* 4H-SiC in P63mc, Sc on Si's site next to a vacancy of C, 4H polytype, charge 0, spin 1/2, on the hexagonal site of C and the quasi-cubic site of Si, about Cs symmetry: DD-PBE0 on HSE06 geometries net unpaired spin on all carbon atoms combined 0.25 electrons, net unpaired spin on all scandium atoms combined 0.16 electrons, net unpaired spin on all silicon atoms combined 0.59 electrons
* C in Fd-3m, no. 227, substitutional yttrium, charge state 0, total spin 1/2, point group approx. Cs: r²SCAN on HSE06 geometries net unpaired spin on all carbon atoms combined 0.88 electrons, net unpaired spin on all yttrium atoms combined 0.12 electrons